Task: estimate the r2SCAN + T-matrix and Boltzmann transport result for a zinc substitutional on silicon (ZnSi) in beta-Si3N4 (q = -2, n_def = 1 × 10²⁰ cm⁻³, no scattering by free carriers) (remark: this method missed its lab check on dopants that give free carriers; this method makes the pure crystal's conductivity far too high).
Answer: average phonon-defect scattering rate at 2 THz due to the mass difference only 0.25 ns⁻¹, average phonon-defect scattering rate at 3 THz due to the mass difference only 2.0 ns⁻¹, average phonon-defect scattering rate at 4 THz due to the mass difference only 5.8 ns⁻¹, average phonon-defect scattering rate at 6 THz due to the mass difference only 58 ns⁻¹, average phonon-defect scattering rate at 8 THz due to the mass difference only 65 ns⁻¹ and average phonon-defect scattering rate at 12 THz due to the mass difference only 45 ns⁻¹

Q: What does r2SCAN-D4//ωB97X-D3(BJ) give for the gas-phase ligand exchange Mo(CH2CHCH2)Cp(CO)2 + Zn(C2H5)2 → Mo(C2H5)Cp(CO)2 + Zn(CH2CHCH2)(C2H5) (remark: not checked against measurements)?
A: The 298 K reaction enthalpy is 98.0 kJ mol⁻¹.

Q: What does r2SCAN+rVV10 give for SiH2(NEt2)2 adsorbed on bare bixbyite Y2O3(111) (coverage 0.52 per nm², intact) (remark: not checked against measurements)?
A: The adsorption energy E_ads (negative = exothermic) is -2.38 eV.

Task: estimate the r2SCAN+SOC result for TaNiGe (Pnma) (r2SCAN structure, axes b < a < c).
Answer: Sharvin conductance per unit area through the (111) plane 0.365 ×10¹⁵ S/m²